Computed values

ωB97X-D3(BJ) run on gaseous SiH2⁺, doublet, cation of: silylene finished: Hirshfeld charge on the Si atom = 0.91 e, Hirshfeld charge on each H atom = 0.04 e, Hirshfeld spin population on the Si atom = 0.82, Hirshfeld spin population on each H atom = 0.09
ωB97X-D3(BJ) run on gaseous SiCl3(NH2)⁺, doublet, cation of: aminotrichlorosilane finished: Hirshfeld charge on the Si atom = 0.45 e, least positive Hirshfeld charge on one Cl atom = 0.03 e, most positive Hirshfeld charge on one Cl atom = 0.04 e, Hirshfeld charge on the amido ligand = 0.46 e, Hirshfeld spin population on the Si atom = 0.03, lowest Hirshfeld spin population on one Cl atom = 0.01